Calculations on C3H5N3O8 (space group Cmc21, #36) with HSE06+D3(BJ) (remark: doubtful) yield an electron effective mass of 6.00 m_e. Calculations on K5AgO2Se (space group P4/mmm, #123) with AK13 yield an electron effective mass of 1.36 m_e.